Simulation summary

Q: What does RPBE on r2SCAN geometries give for Cu interstitial migration in Ta2N (space group P-31m, No. 162) (remark: not checked against measurements)?
A: The migration barrier within the (001) plane is 1.73 eV, the Em (3D) is 2.98 eV and the solution energy at the highest saddle point, relative to bulk Cu is 6.12 eV.

Q: What does DFT-r2SCAN give for a Ga atom (with a share of the trapped electrons; neighbours O at 1.85, 1.90 and 1.90 Å; nearest metal Ga at 2.58 Å; 1.67 Å from the defect) at an O vacancy (charge 0; the missing O was bonded to 3 Ga; nearest metals Ga at 1.5 Å, Ga at 1.7 Å, Ga at 2.2 Å, Ga at 3.3 Å and Ga at 3.5 Å) in am-Ga2O3 (remark: not checked against measurements; a learned potential made the glass; with the core hole its sign may differ)?
A: The Ga 1s binding energy shift without final-state effects, relative to the Ga average in the defect-free film is 0.27 eV and the Ga 1s binding energy shift in the initial-state approximation, relative to the same atom without the defect is 0.16 eV.